Crystal; Space group; Functional; Remark; Energy of mixing ΔE_mix (reference states: Ba₃RuFe₂O₉ and Ca₃RuFe₂O₉, both in space group P-3m1) [meV per atom]
trigonal Ba₂CaRuFe₂O₉; P-3m1; SevenNet-0 (machine-learned potential); doubtful: the cell and its end members may not have kept one structure; 9.939
trigonal BaCa₂RuFe₂O₉; P3m1; PBEsol+U; doubtful: it includes the strain energy of another functional's geometry; 10.26